hybrid DFT (HSE06) predicts that ordered SbOBr0.5I0.5 [P4mm, no. 99] has a calculated E_g of 1.9 eV.